formula & symmetry & case & functional & result \\
\hline
CuRb$_{2}$BF$_{6}$ & I$\bar{4}$2m, No. 121 & - & the learned potential PET-MAD, at its own relaxed structure and not DFT's & MLFF-relaxed volume 17.07 Å³/atom; MLIP formation energy of the MLIP-relaxed structure -2.759 eV/atom; energy above hull after MLIP-only relaxation 77 meV atom⁻¹ \\
Tl7PtSe8 & Fm-3m & - & r2SCAN & density 8.85 g/cm^3; energy relative to competing phases 90 meV atom⁻¹; cohesive energy per atom 2.85 eV/atom; density of states at the Fermi level 0.66 per eV per atom \\
ZnYCsSe$_{3}$ & Cmcm, No. 63 & element: Cs & PBEsol, harmonic & PBEsol rms displacement of Cs along one axis at 298 K 0.165 Å \\
MoBi$_{2}$O$_{6}$ & Aea2, No. 41 & - & r2SCAN, of the electrons alone, at long wavelengths & birefringence 0.089; refractive index 2.443 \\